First-principles data

Compound; Case; Functional; Remark; Result
a-InGaZnO₄ at a low density of 5.24 g/cm³; "In atom (bonded to 4 O; 3.03 Å from the defect) at an O vacancy holding two H (charge +2; as one H on metal and a hydroxyl; the missing O was bonded to 1 In, 1 Ga and 1 Zn; nearest metals Ga at 1.6 Å, Zn at 2.0 Å, Zn at 3.0 Å, In at 3.0 Å and In at 3.6 Å)"; r2SCAN meta-GGA; "not checked against measurements; a learned potential made the glass; without the cell's charged background, about 0.2 eV higher per unit of positive charge; with the core hole its sign may differ"; "initial-state contribution to the In 1s binding energy shift from the average over In atoms in the defect-free film 0.83 eV; initial-state In 1s core-level binding energy shift relative to the same atom in the defect-free structure 0.75 eV"
amorphous In-Ga-Zn-O (In:Ga:Zn = 1:4:1); "In atom (neighbours O at 2.09, 2.12, 2.19, 2.21 and 2.21 Å; nearest metal Ga at 3.03 Å; 4.35 Å from the defect) at an O vacancy (charge +1; the missing O was bonded to 2 Ga and 1 Zn; nearest metals Ga at 1.8 Å, Ga at 1.9 Å, Zn at 2.2 Å, Zn at 3.6 Å and Zn at 3.7 Å)"; r2SCAN meta-GGA; "a learned potential made the glass; this form is never the stable one in HSE06"; "s-channel spin population in the atom's projector augmented-wave sphere 0.003 electrons; p contribution to the atom's net spin in its projector augmented-wave (PAW) sphere 0.001 electrons; local d spin magnetization in the PAW sphere 0.000 electrons"
a-In-Ga-O (cation ratio In:Ga = 1:5); "O atom (bonded to 3 Ga; 3.79 Å from the defect) at interstitial H (charge +1; as a hydroxyl; nearest metals Ga at 2.4 Å, Ga at 2.5 Å, In at 2.5 Å, Ga at 2.8 Å and Ga at 2.9 Å)"; r2SCAN meta-GGA; "such values missed their lab check; a learned potential made the glass"; "¹⁷O quadrupolar coupling constant C_Q 6.12 MHz; asymmetry parameter η of the electric field gradient tensor 0.06"
one Mo atom on free-standing monolayer 1H-TaS2 with one Ta vacancy; -; rev-vdW-DF2; the same calculation in r2SCAN+rVV10 missed its lab check; "adsorption energy at the most stable site, relative to the isolated atom (positive = bound) 11.71 eV; most favorable site energy measured from bulk molybdenum -4.95 eV; energy at the most stable site relative to an adatom on the pristine sheet -6.70 eV"